First-principles data

At the DFT-r2SCAN level, ScPtP (space group P21/m) shows a Sc 3d PDOS per atom integrated over occupied states of 2.0, a DOS-weighted average of E − E<sub>F</sub> over occupied Sc 3d states of -3.19 eV, a Pt 5d PDOS per atom integrated over occupied states of 8.8, a DOS-weighted average of E − E<sub>F</sub> over occupied Pt 5d states of -4.51 eV, a P 3p PDOS per atom integrated over occupied states of 3.9 and a DOS-weighted average of E − E<sub>F</sub> over occupied P 3p states of -5.10 eV.